Crystal & Space group & Theory & Reciprocal of the direction-averaged inverse hole effective mass [mₑ] \\
\hline
Y₃InGa₂N₆ & Cm & r²SCAN & 0.661 \\